Calculations on the Co_Ti defect in AlTi2C MAX phase (1/16 substitution) with DFT (PBEsol) yield a DOS within ~0.4 eV of EF of 0.508 states/eV per atom.
Calculations on the (010) surface of brookite TiO2 in Pbca (13.8 Å film) with DFT-LDA yield an E_vac − E_CBM of 5.8 eV. Measurements on TiO2 (phase not stated) find an electron affinity of 4.1 eV (from conduction band minimum versus vacuum).
Calculations on the (110) surface of CaC4O4 in I41/amd, No. 141 (7.3 Å thick film) with rVV10 yield a theoretical Eg of 3.3 eV.
Calculations on BaCsTeF in P4/nmm, No. 129 with vdW-DF3-opt2 yield a mean atomic volume of 33 Å^3/atom.